Calculated properties

Within r2SCAN+rVV10, non-crystalline (HfO₂)₀.₃₁₁(ZrO₂)₀.₃(SiO₂)₀.₂₇₈(Ta₂O₅)₀.₁₁₁ (remark: a learned potential made the glass) is found to have a mass density ρ_m of 6.211 g/cm3, a Young's modulus of 101 GPa, an average number of nearest neighbors per cation of 5.58, a bond length averaged over all bonds of 1.994 angstrom and an energy of formation from the elements of -3.34 eV/atom. Within r2SCAN with HSE06's shift, non-crystalline (ZrO₂)₀.₆₉₈(HfO₂)₀.₂₆(Ta₂O₅)₀.₀₄₂ (remark: a learned potential made the glass) is found to have a calculated Tauc optical gap of 5.04 eV and a refractive index at a wavelength of 633 nm of 2.188. Within r2SCAN with HSE06's shift, non-crystalline Ge₂₀Sb₁₅Te₃₇Se₂₈ (at.%) (remark: a learned potential made the glass; this method failed a lab check: Tauc gap, between like materials) is found to have a calculated Tauc optical gap of 0.863 eV. non-crystalline (Ta₂O₅)₀.₂₅(Al₂O₃)₀.₂₂₁(MgO)₀.₂₇₉(SiO₂)₀.₂₅ was studied in HSE06 hybrid DFT (remark: a learned potential made the glass), where its calculated gap with tail states equals 5.06 eV. amorphous Si75Ba25 oxide was studied in r2SCAN with HSE06's shift (remark: a learned potential made the glass), where its calculated Tauc optical gap equals 6.31 eV and its refractive index at a wavelength of 633 nm equals 1.583. non-crystalline (SiO₂)₀.₇₉₆(B₂O₃)₀.₀₇₂(BaO)₀.₀₉₉(Y₂O₃)₀.₀₃₃ was studied in r2SCAN meta-GGA (remark: a learned potential made the glass), where its low-frequency dielectric constant equals 5.70. Within r2SCAN with HSE06's shift, non-crystalline Hf₀.₅₈Zr₀.₃Al₀.₁₂O₀.₉₁N₀.₆₈₇ (remark: a learned potential made the glass) is found to have a calculated Tauc optical gap of 3.45 eV and a refractive index at a wavelength of 633 nm of 2.426. non-crystalline (TiO₂)₀.₅₈(Ta₂O₅)₀.₁₃₆(TeO₂)₀.₂₈₄ was studied in r2SCAN with HSE06's shift (remark: a learned potential made the glass), where its calculated Tauc optical gap equals 3.86 eV and its refractive index at a wavelength of 633 nm equals 2.285. Within r2SCAN meta-GGA, a-Fe₆₅Ta₈B₂₇ (at.%) (remark: a learned potential made the glass) is found to have a mass density ρ_m of 8.506 g/cm3, an average atomic coordination of 12.1, a bond length averaged over all bonds of 2.463 angstrom and an energy of formation from the elements of -0.0250 eV/atom. non-crystalline (SiO₂)₀.₈₁(ZnO)₀.₁₉ was studied in r2SCAN with HSE06's shift (remark: a learned potential made the glass), where its calculated Tauc optical gap equals 5.49 eV and its refractive index at a wavelength of 633 nm equals 1.501. non-crystalline (La₂O₃)₀.₄₆(SiO₂)₀.₅₄ was studied in HSE06 hybrid DFT (remark: a learned potential made the glass), where its calculated gap with tail states equals 5.41 eV. Within r2SCAN meta-GGA, a-Fe₅₇W₁₃Co₁₀P₂₀ (at.%) (remark: a learned potential made the glass) is found to have a mass density ρ_m of 9.241 g/cm3, an average atomic coordination of 12.2, a bond length averaged over all bonds of 2.581 angstrom and an energy of formation from the elements of -0.0301 eV/atom. Within a learned potential, non-crystalline Ge₁₇Se₈₃ (at.%) is found to have a ρ_mass of 4.023 g/cm3, a number density of atoms of 31.10 atoms/nm³ and an average coordination number Z of 2.343. non-crystalline (Y₂O₃)₀.₄₈(Al₂O₃)₀.₂₆(Ta₂O₅)₀.₂₆ was studied in r2SCAN+rVV10 (remark: a learned potential made the glass), where its mass density ρ_m equals 5.759 g/cm3, its Young's modulus equals 114 GPa, its average number of nearest neighbors per cation equals 5.87, its bond length averaged over all bonds equals 2.129 angstrom and its energy of formation from the elements equals -3.50 eV/atom. Within r2SCAN meta-GGA, non-crystalline (SnO₂)₀.₇(ZnO)₀.₃ (remark: a learned potential made the glass) is found to have a low-frequency dielectric constant of 14.1. amorphous Ge7S50Se43 was studied in r2SCAN with HSE06's shift (remark: a learned potential made the glass), where its refractive index at a wavelength of 1550 nm equals 2.254. Within r2SCAN meta-GGA, non-crystalline (La₂O₃)₀.₃₀₇(ZrO₂)₀.₃₉₂(HfO₂)₀.₁₉₆(SiO₂)₀.₁₀₅ (remark: a learned potential made the glass) is found to have a low-frequency dielectric constant of 23.2. non-crystalline (TiO₂)₀.₆₂₃(Nb₂O₅)₀.₁₄₄(GeO₂)₀.₁₈(Ta₂O₅)₀.₀₅₄ was studied in r2SCAN with HSE06's shift (remark: a learned potential made the glass), where its calculated Tauc optical gap equals 4.17 eV and its refractive index at a wavelength of 633 nm equals 2.217. non-crystalline Hf₀.₄₂Sc₀.₂₈Al₀.₂₂Zr₀.₀₈O₁.₂₃N₀.₃₄₇ was studied in r2SCAN with HSE06's shift (remark: a learned potential made the glass), where its calculated Tauc optical gap equals 3.87 eV and its refractive index at a wavelength of 633 nm equals 2.203. amorphous Hf92Y8 oxide was studied in r2SCAN+rVV10 (remark: a learned potential made the glass), where its mass density ρ_m equals 9.249 g/cm3, its Young's modulus equals 151 GPa, its average number of nearest neighbors per cation equals 6.47, its bond length averaged over all bonds equals 2.123 angstrom and its energy of formation from the elements equals -3.75 eV/atom. amorphous Co90B10 was studied in r2SCAN meta-GGA (remark: a learned potential made the glass), where its mass density ρ_m equals 8.666 g/cm3, its average atomic coordination equals 12.4, its bond length averaged over all bonds equals 2.453 angstrom and its energy of formation from the elements equals 0.0811 eV/atom. Within r2SCAN+rVV10, amorphous Ge7Te55Se38 (remark: a learned potential made the glass) is found to have a mass density ρ_m of 5.183 g/cm3, a Young's modulus of 17.1 GPa, an average atomic coordination of 2.31, a bond length averaged over all bonds of 2.630 angstrom and an energy of formation from the elements of 0.0518 eV/atom. Within r2SCAN with HSE06's shift, non-crystalline (TiO₂)₀.₈₀₂(Nb₂O₅)₀.₀₉₉(SiO₂)₀.₀₉₉ (remark: a learned potential made the glass) is found to have a calculated Tauc optical gap of 4.08 eV and a refractive index at a wavelength of 633 nm of 2.290. Within r2SCAN meta-GGA, non-crystalline Si₈₅N₁₅ (at.%, 2.255 g/cm3) (remark: a learned potential made the glass) is found to have a low-frequency dielectric constant of 14.4. Within r2SCAN with HSE06's shift, amorphous Mg50Si50 oxide (remark: a learned potential made the glass) is found to have a calculated Tauc optical gap of 5.84 eV and a refractive index at a wavelength of 633 nm of 1.576. Within r2SCAN meta-GGA, non-crystalline La₀.₅₆Hf₀.₄₄O₁.₄₀₅N₀.₂₁ (remark: a learned potential made the glass) is found to have a low-frequency dielectric constant of 24.3. a-Zr₀.₆Lu₀.₂Y₀.₁₁La₀.₀₉Ox was studied in r2SCAN meta-GGA (remark: a learned potential made the glass), where its low-frequency dielectric constant equals 22.5. amorphous Si15Se85 was studied in r2SCAN with HSE06's shift (remark: a learned potential made the glass), where its refractive index at a wavelength of 1550 nm equals 2.357. Within r2SCAN+rVV10, non-crystalline Ga₂O₃–In₂O₃ (64 mol% Ga₂O₃, 36 mol% In₂O₃) (remark: a learned potential made the glass) is found to have a mass density ρ_m of 5.868 g/cm3, a Young's modulus of 116 GPa, an average number of nearest neighbors per cation of 4.92, a bond length averaged over all bonds of 1.993 angstrom and an energy of formation from the elements of -1.93 eV/atom. Within r2SCAN+rVV10, non-crystalline Ge₄₇Te₂₈Se₂₅ (at.%) (remark: a learned potential made the glass) is found to have a mass density ρ_m of 5.152 g/cm3, a Young's modulus of 28.1 GPa, an average atomic coordination of 2.96, a bond length averaged over all bonds of 2.604 angstrom and an energy of formation from the elements of -0.0319 eV/atom. non-crystalline (ZnO)₀.₆₅₅(Ga₂O₃)₀.₁₇(WO₃)₀.₁₇₅ was studied in r2SCAN+rVV10 (remark: a learned potential made the glass), where its mass density ρ_m equals 5.813 g/cm3, its Young's modulus equals 83.9 GPa, its average number of nearest neighbors per cation equals 4.45, its bond length averaged over all bonds equals 1.932 angstrom and its energy of formation from the elements equals -1.86 eV/atom. non-crystalline Ge₂₁Sb₆Se₇₃ (at.%) was studied in r2SCAN+rVV10 (remark: a learned potential made the glass), where its mass density ρ_m equals 4.324 g/cm3, its Young's modulus equals 14.3 GPa, its average atomic coordination equals 2.49, its bond length averaged over all bonds equals 2.416 angstrom and its energy of formation from the elements equals -0.139 eV/atom.